Computed values

Ni5Ge2Al3 in P4/mmm, #123 by PET-OMat-S (machine-learned potential) → lowest zone-centre optic mode frequency (negative when imaginary) 56.59 1/cm
RbNaMgF4 in P4/mmm, #123 by SevenNet-0 (machine-learned potential) → lowest zone-centre optic mode frequency (negative when imaginary) -117.6 1/cm